First-principles data

With DFT-PBEsol, we obtain for Cu substituting for Al at the Σ5 (310)[001] symmetric tilt grain boundary in CsCl-type NiAl (1.29 solute atoms per nm²) (remark: not checked against measurements) an E<sub>seg</sub> at the most stable site vs. the same site type in bulk NiAl (negative if bound) of -0.51 eV.